DFT results

HSE06 on r²SCAN geometries predicts that an O atom (bonded to 2 In and 1 Ga; 3.65 Å from the defect) at interstitial H (charge +1; as a hydroxyl; nearest metals Zn at 2.2 Å, Ga at 2.3 Å, In at 2.4 Å, In at 2.6 Å and Zn at 2.7 Å) in amorphous InGaZnO4 (remark: such values missed their lab check; a learned potential made the glass; the sign means little, as η is near 1) has a ¹⁷O NMR quadrupolar coupling parameter C_Q of 4.77 MHz.